DFT results

| formula | space group | system | theory | remark | result |
|---|---|---|---|---|---|
| Cr4BC | Fdd2, no. 43 | - | PBEsol+DMFT | - | max. long-lived d moment (PM state) 0.204 μB; maximum equal-time d-shell moment 1.901 μB; QP mass enhancement 1.243 |
| Y2Ir3Zn | R-3m, no. 166 | neutral yttrium vacancy (V_Y), supercell size: 24 atoms | r2SCAN meta-GGA | - | average outward relaxation of the first-neighbor shell around the defect -0.045 angstrom; largest host-atom relaxation distance 0.589 angstrom |
| H4MnO2Cl2 | C2/m, no. 12 | sulfur atom occupying a chlorine lattice site (S_Cl), 1-in-8 replacement | r2SCAN meta-GGA | not the ground state | a-axis lattice constant 7.352 angstrom; cell length b 8.590 angstrom; unit-cell parameter c 3.659 angstrom; average bond length at the dopant site (2 nearest neighbors) 2.196 angstrom; relative variation of the volume per atom -1.736 % |
| TiTa2NbC4 | P4mm, no. 99 | zirconium atom occupying a tantalum lattice site (Zr_Ta) (site 1 of 2), 1-in-8 replacement | AM05 | doubtful: it includes the strain energy of another functional's geometry | energy of substitution -0.35 eV |
| orthorhombic perovskite NaOsO3 | - | - | r²SCAN+rVV10 | - | DOS near EF (about ±0.4 eV) 0.606 states/eV per atom |
| Nb4VGa3 | I4/mcm, no. 140 | - | MACE-MPA-0 (machine-learned potential) | - | mean atomic volume 16.3 Å3/atom |
| Bi4As3 | R-3m, no. 166 | neutral bismuth vacancy (V_Bi) (6-fold site), supercell size: 28 atoms | r2SCAN meta-GGA | - | DOS near EF (about ±0.4 eV) 0.485 states/eV per atom |
| anti-Th3P4-type Yb4As3 | - | - | MS2 | - | DOS near EF (about ±0.4 eV) 0.618 states/eV per atom |